| formula | system | functional | remark | quadrupole coupling C_Q of ²H [MHz] | field-gradient asymmetry η |
|---|---|---|---|---|---|
| a-InGaZnO4 at a low density of 5.53 g/cm³ | H atom (of a hydroxyl; nearest O at 0.979 and 2.02 Å; its O has Ga at 1.92 Å (which has 5 O), Zn at 2.09 Å (4 O), Zn at 2.13 Å (4 O)) at interstitial H (charge +1; as a hydroxyl; nearest metals Zn at 2.4 Å, Zn at 2.4 Å, Zn at 2.4 Å, Ga at 2.4 Å and In at 2.7 Å) | LAK on r²SCAN geometries | such values missed their lab check, which had only other elements; a learned potential made the glass | 0.252 | 0.06 |